Task: estimate the PBE result for NiCuAl<sub>2</sub> (Cm).
Answer: density of states within about 0.4 eV of the Fermi energy 0.264 states/eV per atom, G<sub>H</sub> 59.12 GPa, Hill-averaged Young's modulus 154.7 GPa and ν<sub>H</sub> 0.308

Q: What does PBE+D3(BJ) give for MoTaS4 (P-6m2)?
A: The density of states within about 0.4 eV of the Fermi energy is 0.331 states/eV per atom.